Computed values

1. Ir1 Se4 Ta1 (space group Cm): r2SCAN+rVV10 and r2SCAN elastic tensor component C11 39.4 GPa, elastic tensor component C12 18.6 GPa, elastic tensor component C13 21.8 GPa, elastic tensor component C22 162 GPa, elastic tensor component C23 40.2 GPa, elastic tensor component C33 148 GPa
2. Zn2MnF6 (space group R3): r2SCAN+U and HSE06 elastic tensor component C15 1.7 GPa
3. wurtzite-stannite Cu2MgSiSe4: r2SCAN meta-GGA elastic tensor component C11 102 GPa, elastic tensor component C12 51.5 GPa, elastic tensor component C13 42.7 GPa, elastic tensor component C22 97.5 GPa, elastic tensor component C23 41.0 GPa, elastic tensor component C33 120 GPa
4. Mn1 O6 Rh1 Sn1 (space group P4_2nm): PBEsol+U elastic tensor component C11 258 GPa, elastic tensor component C12 210 GPa, elastic tensor component C13 156 GPa, elastic tensor component C33 435 GPa, elastic tensor component C44 91.7 GPa, elastic tensor component C66 208 GPa
5. LiInS2 (space group Pna21): r2SCAN meta-GGA elastic tensor component C44 16.7 GPa, elastic tensor component C55 14.9 GPa, elastic tensor component C66 18.0 GPa
6. Ba2 F6 O1 V1 (space group Cc): r2SCAN+U and HSE06 elastic tensor component C44 32.5 GPa, elastic tensor component C55 30.2 GPa, elastic tensor component C66 31.7 GPa, elastic tensor component C15 -11.3 GPa, elastic tensor component C25 2.8 GPa, elastic tensor component C35 -6.1 GPa
7. Hg1 S3 Zn2 (space group Fdd2): r2SCAN meta-GGA elastic tensor component C44 38.1 GPa, elastic tensor component C55 38.3 GPa, elastic tensor component C66 16.3 GPa
8. Ga2 O5 Ti1 (space group P2_1): r2SCAN meta-GGA elastic tensor component C46 -12.0 GPa
9. Cu2 Hg1 S2 Si1 Te2 (space group C2): r2SCAN meta-GGA elastic tensor component C46 0.7 GPa
10. Al4 S7 Sr1 (space group Pmn2_1): r2SCAN meta-GGA elastic tensor component C44 14.7 GPa, elastic tensor component C55 7.7 GPa, elastic tensor component C66 8.5 GPa
11. HfFeIrAl (space group F-43m): r2SCAN meta-GGA elastic tensor component C11 378 GPa, elastic tensor component C12 135 GPa, elastic tensor component C44 133 GPa
12. epsilon-InSe (space group P-6m2): r2SCAN+rVV10 and r2SCAN elastic tensor component C11 70.7 GPa, elastic tensor component C12 24.7 GPa, elastic tensor component C13 12.7 GPa, elastic tensor component C33 32.3 GPa, elastic tensor component C44 9.9 GPa